- bilayer of a-HfO$_{2}$ on top of a-InGaZnO$_{4}$, interstitial O (charge -2; 1.1 Å into the amorphous InGaZnO4 from the interface; nearest its centre are O at 0.0 Å, Zn at 2.0 Å and Hf at 2.1 Å) in a stack: PBEsol on HSE06 geometries (remark: atoms' shifts narrowly missed their lab check; one small model of the interface; includes a wider rearrangement of the stack; atoms move off their sites) initial-state shift in the 2p binding energy of one zinc atom caused by the defect centered 2.0 Å away -0.51 eV, initial-state shift in the 4f binding energy of one hafnium atom caused by the defect centered 2.1 Å away -0.94 eV, initial-state shift in the 3d binding energy of one indium atom caused by the defect centered 2.1 Å away -0.36 eV, initial-state shift in the 1s binding energy of one oxygen atom caused by the defect centered 2.6 Å away -0.54 eV, initial-state shift in the 1s binding energy of one oxygen atom caused by the defect centered 2.7 Å away -0.56 eV, change in O 1s binding energy on introducing the defect (initial-state model, single atom, lower in value of 2 kinds of site 2.9 Å from the defect centre) -1.03 eV